Calculations on Si(CH3)(OCH3)3 + CH3OH → Si(OCH3)4 + CH4 (gas-phase protonolysis) with transition-state theory with Eckart tunneling on PBE0-D3(BJ)//ωB97X-D3(BJ) (remark: the same calculation in ωB97M-V missed its lab check on rates) yield a log10(k∞/cm³ molecule⁻¹ s⁻¹) at 100 °C of -37.3, a log10(k∞/cm³ molecule⁻¹ s⁻¹) at 200 °C of -32.8, a log10(k∞/cm³ molecule⁻¹ s⁻¹) at 300 °C of -29.8 and a log10(k∞/cm³ molecule⁻¹ s⁻¹) at 400 °C of -27.6.
With transition-state theory with Eckart tunneling on PW6B95-D3(BJ)//ωB97X-D3(BJ), we obtain for the bimolecular oxidative-addition reaction between RuCl4(g) and HI(g) producing RuHCl4I(g) (remark: the same calculation in ωB97M-V missed its lab check on rates; a ground state's spin is unsure; spin-contaminated; needs a change of spin, so may be far slower; a far lower saddle may exist; may be far slower at low pressure; a path in another spin may be far faster) a common logarithm of the limiting high-pressure second-order rate constant in cm³/(molecule·s) at 100 °C via the triplet pathway of -30.0, a common logarithm of the limiting high-pressure second-order rate constant in cm³/(molecule·s) at 200 °C via the triplet pathway of -26.2, a common logarithm of the limiting high-pressure second-order rate constant in cm³/(molecule·s) at 300 °C via the triplet pathway of -23.7 and a common logarithm of the limiting high-pressure second-order rate constant in cm³/(molecule·s) at 400 °C via the triplet pathway of -21.9.
Calculations on the gas-phase formation of Ir(C2H5)(CO)3 and Al(C2H5)2Cl from IrCl(CO)3 and Al(C2H5)3 via ligand exchange with transition-state theory with Eckart tunneling on r2SCAN-D4//ωB97X-D3(BJ) (remark: not checked against measurements; overstated, as the saddle lies below the reactants) yield a log10(k∞/cm³ molecule⁻¹ s⁻¹) at 100 °C of -10.8, a log10(k∞/cm³ molecule⁻¹ s⁻¹) at 200 °C of -12.1, a log10(k∞/cm³ molecule⁻¹ s⁻¹) at 300 °C of -12.8 and a log10(k∞/cm³ molecule⁻¹ s⁻¹) at 400 °C of -13.4.
With transition-state theory with Eckart tunneling on CCSD(T)//ωB97X-D3(BJ), we obtain for GeHF3 + HF → GeF4 + H2 (gas-phase protonolysis) (remark: the same calculation in ωB97M-V missed its lab check on rates; its basis overbinds saddles with such heavy atoms, so the barrier is probably too low) a log10(k∞/cm³ molecule⁻¹ s⁻¹) at 100 °C of -35.6, a log10(k∞/cm³ molecule⁻¹ s⁻¹) at 200 °C of -30.9, a log10(k∞/cm³ molecule⁻¹ s⁻¹) at 300 °C of -27.7 and a log10(k∞/cm³ molecule⁻¹ s⁻¹) at 400 °C of -25.5.
With transition-state theory with Eckart tunneling on PBE0-D3(BJ)//ωB97X-D3(BJ), we obtain for the gas-phase formation of TaClF4 and SiF(CH3)3 from TaF5 and SiCl(CH3)3 via ligand exchange (remark: not checked against measurements) a log10(k∞/cm³ molecule⁻¹ s⁻¹) at 100 °C of -20.0, a log10(k∞/cm³ molecule⁻¹ s⁻¹) at 200 °C of -18.9, a log10(k∞/cm³ molecule⁻¹ s⁻¹) at 300 °C of -18.2 and a log10(k∞/cm³ molecule⁻¹ s⁻¹) at 400 °C of -17.7.
Calculations on Al(CH3)2Cl + PH3 → Al(CH3)(PH2)Cl + CH4 (gas-phase protonolysis) with transition-state theory with Eckart tunneling on r2SCAN-D4//ωB97X-D3(BJ) (remark: the same calculation in ωB97M-V missed its lab check on rates) yield a log10(k∞/cm³ molecule⁻¹ s⁻¹) at 100 °C of -23.3, a log10(k∞/cm³ molecule⁻¹ s⁻¹) at 200 °C of -21.3, a log10(k∞/cm³ molecule⁻¹ s⁻¹) at 300 °C of -19.9 and a log10(k∞/cm³ molecule⁻¹ s⁻¹) at 400 °C of -18.8.
Calculations on the gas-phase ligand exchange SiCl(CH3)3 + SiCl(CH3)3 → SiCl2(CH3)2 + Si(CH3)4 with transition-state theory with Eckart tunneling on PW6B95-D3(BJ)//ωB97X-D3(BJ) (remark: not checked against measurements; one step's saddle wasn't found in DFT) yield a log10(k∞/cm³ molecule⁻¹ s⁻¹) at 100 °C of -46.8, a log10(k∞/cm³ molecule⁻¹ s⁻¹) at 200 °C of -40.2, a log10(k∞/cm³ molecule⁻¹ s⁻¹) at 300 °C of -35.9 and a log10(k∞/cm³ molecule⁻¹ s⁻¹) at 400 °C of -32.8.
Calculations on the reaction of Rh(hfac)(CO)2 with AlCl3 in the gas phase to give RhCl(CO)2 and Al(hfac)Cl2 (hfac: hexafluoroacetylacetonate) with transition-state theory with Eckart tunneling on PW6B95-D3(BJ)//ωB97X-D3(BJ) (remark: not checked against measurements; in ωB97M-V at 300 °C it's limited by collisions, so only an upper bound; overstated, as the saddle lies below the reactants; the pair may be trapped as a complex) yield a log10(k∞/cm³ molecule⁻¹ s⁻¹) at 100 °C of -9.7, a log10(k∞/cm³ molecule⁻¹ s⁻¹) at 200 °C of -9.6, a log10(k∞/cm³ molecule⁻¹ s⁻¹) at 300 °C of -9.8 and a log10(k∞/cm³ molecule⁻¹ s⁻¹) at 400 °C of -10.4.
Calculations on Ir(Me-amd)(CO)2 + NH2 → Ir(CH3NC(CH3)NCH2)(CO)2 + NH3 in the gas phase (Me-amd: N,N'-dimethylacetamidinate) with transition-state theory with Eckart tunneling on r2SCAN-D4//ωB97X-D3(BJ) (remark: not checked against measurements; overstated, as the saddle lies below the reactants) yield a log10(k∞/cm³ molecule⁻¹ s⁻¹) at 100 °C of -9.8, a log10(k∞/cm³ molecule⁻¹ s⁻¹) at 200 °C of -10.7, a log10(k∞/cm³ molecule⁻¹ s⁻¹) at 300 °C of -11.3 and a log10(k∞/cm³ molecule⁻¹ s⁻¹) at 400 °C of -11.7.
Calculations on the gas-phase reaction CpRh(C2H4)2 + CH3SH → Rh(C2H4)2(CH3S) + C5H6 with transition-state theory with Eckart tunneling on ωB97M-V//ωB97X-D3(BJ) (remark: this method missed its lab check on rates; part of the path wasn't followed, so the barrier may be higher) yield a log10(k∞/cm³ molecule⁻¹ s⁻¹) at 100 °C of -30.8, a log10(k∞/cm³ molecule⁻¹ s⁻¹) at 200 °C of -27.4, a log10(k∞/cm³ molecule⁻¹ s⁻¹) at 300 °C of -25.1 and a log10(k∞/cm³ molecule⁻¹ s⁻¹) at 400 °C of -23.5.
Calculations on the gas-phase protolysis TaHCp2Cl2 + HCl → TaCp2Cl3 + H2 with transition-state theory with Eckart tunneling on r2SCAN-D4//ωB97X-D3(BJ) (remark: the same calculation in ωB97M-V missed its lab check on rates) yield a log10(k∞/cm³ molecule⁻¹ s⁻¹) at 100 °C of -25.1, a log10(k∞/cm³ molecule⁻¹ s⁻¹) at 200 °C of -22.7, a log10(k∞/cm³ molecule⁻¹ s⁻¹) at 300 °C of -21.1 and a log10(k∞/cm³ molecule⁻¹ s⁻¹) at 400 °C of -20.0.
With transition-state theory with Eckart tunneling on PBE0-D3(BJ)//ωB97X-D3(BJ), we obtain for the gas-phase formation of Sn(CH3)3Cl and Al(CH3)2Cl from Sn(CH3)2Cl2 and Al(CH3)3 via ligand exchange (remark: not checked against measurements; overstated, as the saddle lies below the reactants) a log10(k∞/cm³ molecule⁻¹ s⁻¹) at 100 °C of -16.6, a log10(k∞/cm³ molecule⁻¹ s⁻¹) at 200 °C of -16.3, a log10(k∞/cm³ molecule⁻¹ s⁻¹) at 300 °C of -16.1 and a log10(k∞/cm³ molecule⁻¹ s⁻¹) at 400 °C of -15.9.
Calculations on the gas-phase oxidative addition PtCl2(CO)2 + H2S → PtH(SH)Cl2(CO)2 with transition-state theory with Eckart tunneling on PBE0-D3(BJ)//ωB97X-D3(BJ) (remark: the same calculation in ωB97M-V missed its lab check on rates; may be far slower at low pressure) yield a log10(k∞/cm³ molecule⁻¹ s⁻¹) at 100 °C of -34.4, a log10(k∞/cm³ molecule⁻¹ s⁻¹) at 200 °C of -29.9, a log10(k∞/cm³ molecule⁻¹ s⁻¹) at 300 °C of -27.0 and a log10(k∞/cm³ molecule⁻¹ s⁻¹) at 400 °C of -24.9.
Calculations on the gas-phase abstraction Cu(dmap)2 + H → Cu(CH3N(CH3)CH2C(CH3)O)(dmap) + H2 (dmap: 1-dimethylamino-2-propoxide) with transition-state theory with Eckart tunneling on ωB97M-V//ωB97X-D3(BJ) (remark: not checked against measurements; spin-contaminated) yield a log10(k∞/cm³ molecule⁻¹ s⁻¹) at 100 °C of -11.8, a log10(k∞/cm³ molecule⁻¹ s⁻¹) at 200 °C of -11.5, a log10(k∞/cm³ molecule⁻¹ s⁻¹) at 300 °C of -11.4 and a log10(k∞/cm³ molecule⁻¹ s⁻¹) at 400 °C of -11.2.
Calculations on the gas-phase ligand exchange Sc(acac)3 + BH3 → ScH(acac)2 + BH2OC(CH3)(CHC(CH3)(O)) (acac: acetylacetonate) with transition-state theory with Eckart tunneling on ωB97M-V//ωB97X-D3(BJ) (remark: not checked against measurements) yield a log10(k∞/cm³ molecule⁻¹ s⁻¹) at 100 °C of -27.9, a log10(k∞/cm³ molecule⁻¹ s⁻¹) at 200 °C of -25.0, a log10(k∞/cm³ molecule⁻¹ s⁻¹) at 300 °C of -23.1 and a log10(k∞/cm³ molecule⁻¹ s⁻¹) at 400 °C of -21.7.
With transition-state theory with Eckart tunneling on r2SCAN-D4//ωB97X-D3(BJ), we obtain for TiBr3Cl + HCl → TiBr2Cl2 + HBr (gas-phase protonolysis) (remark: the same calculation in ωB97M-V missed its lab check on rates) a log10(k∞/cm³ molecule⁻¹ s⁻¹) at 100 °C of -18.7, a log10(k∞/cm³ molecule⁻¹ s⁻¹) at 200 °C of -17.4, a log10(k∞/cm³ molecule⁻¹ s⁻¹) at 300 °C of -16.4 and a log10(k∞/cm³ molecule⁻¹ s⁻¹) at 400 °C of -15.8.
With transition-state theory with Eckart tunneling on PW6B95-D3(BJ)//ωB97X-D3(BJ), we obtain for MoO2F2 + H2O2 → MoO2(OOH)F + HF (gas-phase protonolysis) (remark: the same calculation in ωB97M-V missed its lab check on rates) a log10(k∞/cm³ molecule⁻¹ s⁻¹) at 100 °C of -19.1, a log10(k∞/cm³ molecule⁻¹ s⁻¹) at 200 °C of -18.2, a log10(k∞/cm³ molecule⁻¹ s⁻¹) at 300 °C of -17.5 and a log10(k∞/cm³ molecule⁻¹ s⁻¹) at 400 °C of -17.0.
With transition-state theory with Eckart tunneling on PW6B95-D3(BJ)//ωB97X-D3(BJ), we obtain for SiH2I2 + CH3CH2OH → SiHI2OCH2CH3 + H2 (gas-phase protonolysis) (remark: the same calculation in ωB97M-V missed its lab check on rates) a log10(k∞/cm³ molecule⁻¹ s⁻¹) at 100 °C of -29.6, a log10(k∞/cm³ molecule⁻¹ s⁻¹) at 200 °C of -26.7, a log10(k∞/cm³ molecule⁻¹ s⁻¹) at 300 °C of -24.7 and a log10(k∞/cm³ molecule⁻¹ s⁻¹) at 400 °C of -23.2.
With transition-state theory with Eckart tunneling on PW6B95-D3(BJ)//ωB97X-D3(BJ), we obtain for the abstraction Nb(CH3O)5(g) + OH(g) → Nb(CH3O)4(HCHO)(g) + H2O(g) (remark: not checked against measurements; in ωB97M-V at 300 °C it's limited by collisions, so only an upper bound; overstated, as the saddle lies below the reactants) a log10(k∞/cm³ molecule⁻¹ s⁻¹) at 100 °C of -9.3, a log10(k∞/cm³ molecule⁻¹ s⁻¹) at 200 °C of -9.2, a log10(k∞/cm³ molecule⁻¹ s⁻¹) at 300 °C of -9.2 and a log10(k∞/cm³ molecule⁻¹ s⁻¹) at 400 °C of -9.2.
With transition-state theory with Eckart tunneling on ωB97M-V//ωB97X-D3(BJ), we obtain for the gas-phase protolysis SiH3N(CH3)2 + CH3CH(CH3)OH → SiH2(N(CH3)2)(OCH(CH3)2) + H2 (remark: this method missed its lab check on rates) a log10(k∞/cm³ molecule⁻¹ s⁻¹) at 100 °C of -30.8, a log10(k∞/cm³ molecule⁻¹ s⁻¹) at 200 °C of -27.8, a log10(k∞/cm³ molecule⁻¹ s⁻¹) at 300 °C of -25.8 and a log10(k∞/cm³ molecule⁻¹ s⁻¹) at 400 °C of -24.3.
With transition-state theory with Eckart tunneling on PW6B95-D3(BJ)//ωB97X-D3(BJ), we obtain for gas-phase oxidative addition of H2O at Ir(hfac)(CO)2 to form IrH(hfac)(OH)(CO)2 (hfac: hexafluoroacetylacetonate) (remark: the same calculation in ωB97M-V missed its lab check on rates; may be far slower at low pressure) a log10(k∞/cm³ molecule⁻¹ s⁻¹) at 100 °C of -36.0, a log10(k∞/cm³ molecule⁻¹ s⁻¹) at 200 °C of -31.3, a log10(k∞/cm³ molecule⁻¹ s⁻¹) at 300 °C of -28.1 and a log10(k∞/cm³ molecule⁻¹ s⁻¹) at 400 °C of -25.9.
With transition-state theory with Eckart tunneling on ωB97M-V//ωB97X-D3(BJ), we obtain for SiF4 + (CH3)2NNH2 → SiF3NHN(CH3)2 + HF (gas-phase protonolysis) (remark: this method missed its lab check on rates) a log10(k∞/cm³ molecule⁻¹ s⁻¹) at 100 °C of -28.6, a log10(k∞/cm³ molecule⁻¹ s⁻¹) at 200 °C of -25.7, a log10(k∞/cm³ molecule⁻¹ s⁻¹) at 300 °C of -23.7 and a log10(k∞/cm³ molecule⁻¹ s⁻¹) at 400 °C of -22.3.
Calculations on the gas-phase protolysis Ru(Me-amd)2(CO)2 + HI → Ru(Me-amd)I(CO)2 + HMe-amd (HMe-amd: N,N'-dimethylacetamidine, Me-amd: N,N'-dimethylacetamidinate) with transition-state theory with Eckart tunneling on PBE0-D3(BJ)//ωB97X-D3(BJ) (remark: the same calculation in ωB97M-V missed its lab check on rates; overstated, as the saddle lies below the reactants; the pair may be trapped as a complex) yield a log10(k∞/cm³ molecule⁻¹ s⁻¹) at 100 °C of -9.6, a log10(k∞/cm³ molecule⁻¹ s⁻¹) at 200 °C of -9.8, a log10(k∞/cm³ molecule⁻¹ s⁻¹) at 300 °C of -10.3 and a log10(k∞/cm³ molecule⁻¹ s⁻¹) at 400 °C of -10.8.
Calculations on HfH(CH3O)3 + H2 → HfH2(CH3O)2 + CH3OH (gas-phase protonolysis) with transition-state theory with Eckart tunneling on PW6B95-D3(BJ)//ωB97X-D3(BJ) (remark: the same calculation in ωB97M-V missed its lab check on rates) yield a log10(k∞/cm³ molecule⁻¹ s⁻¹) at 100 °C of -31.8, a log10(k∞/cm³ molecule⁻¹ s⁻¹) at 200 °C of -27.3, a log10(k∞/cm³ molecule⁻¹ s⁻¹) at 300 °C of -24.5 and a log10(k∞/cm³ molecule⁻¹ s⁻¹) at 400 °C of -22.6.